Simulation summary

o-HfO2 (Pca21, No. 29), interstitial Ar (Ar(i)), in the lowest form on its migration path by r2SCAN (remark: not checked against measurements) => relaxation volume (charge 0) 18.8 Å³
tetragonal SrTiO3 (I4/mcm), vacancy of Ti, charge -3, spin 1/2, about C1 symmetry, nucleus: Ti with 6 O at 1.86 to 2.06 Å, 1.94 Å from the atom with the most spin by r2SCAN on HSE06 geometries (remark: this charge is never the stable one; some of the distortion may be the host's own) => quadrupole coupling eQVzz/h of ⁴⁷Ti 27.4 MHz, net spin on the atom (in its Voronoi cell) -0.033 electrons